Q: What does HSE06 give for ordered AgSn₀.₅Ge₀.₅Br₃ (space group R3, no. 146) (-1.5% uniaxial deformation along [0001]) (remark: without LO-TO splitting)?
A: The highest phonon wavenumber at q = 0 (without LO–TO splitting) is 211 1/cm.

Task: estimate the optB86b-vdW result for zinc blende GaSb.
Answer: mean atomic volume 29.3 Å^3/atom

Task: estimate the PBEsol result for alpha-Ti (space group P63/mmc) (+1% uniaxial strain along [0001]).
Answer: lattice parameter along the a axis 2.893 Å, c lattice constant 4.632 Å, density 4.734 g/cm³, average nearest-neighbor distance 2.855 Å, minimum first-shell coordination distance d_min of Ti 2.855 Å and maximum first-shell Ti–neighbour separation r_max 2.893 Å
Measurements on unstrained Ti (P63/mmc) find a = 2.95, c = 4.72 Å and a density of 4.5 g/cm³ (298 K).

Q: What does PBEsol give for Ba1 Se4 W1 (space group I4₁/amd, no. 141)?
A: The ΔHf is -0.78 eV/atom.

Task: estimate the r2SCAN result for Ru2CoAl4 (space group R-3m) (+2% uniaxial strain along [11-20]).
Answer: mean atomic volume 14.2 Å^3/atom

Task: estimate the BLYP result for Ag1 As2 Ga3 Te2 (space group P-4m2, no. 115).
Answer: mean atomic volume 29.4 Å^3/atom

Task: estimate the PBEsol+SOC result for Mn1 Pd1 (space group P4/mmm, no. 123).
Answer: mean density of states in a window of roughly ±0.4 eV centred on EF 0.545 states/eV per atom, maximum local spin moment 3.765 μB and magnitude of the largest atomic orbital magnetic moment 0.010 μB
Measurements on Mn1 Pd1 (CuAuI type, P4/mmm) find an ordered moment of 4.4 μB (for Mn, 298 K, neutron diffraction).

Task: estimate the vdW-DF3-opt2 result for Ge2 W1 Zr1 (space group P-6m2, no. 187).
Answer: avg. Fermi velocity vF 3.840 10⁵ m/s

Task: estimate the r²SCAN0 result for Ga2 Se1 Si1 (space group I-42d, no. 122) (under biaxial strain of +1% in the (100) plane).
Answer: calculated Eg (direct) 2.590 eV

Task: estimate the AM05 result for TiMoGeSi3 (space group C2).
Answer: mean density of states in a window of roughly ±0.2 eV centred on EF 0.397 states/eV per atom

Task: estimate the TM result for Ag1 In4 Sb1 (space group C2/m, no. 12).
Answer: calculated band gap 0.00 eV

Task: estimate the HSE06 result for ordered Ge₀.₆₂₅Si₀.₃₇₅ (space group Pm, no. 6) (under biaxial strain of +3.6% in the (001) plane, other dimensions fixed) (remark: doubtful).
Answer: calculated band gap 0.50 eV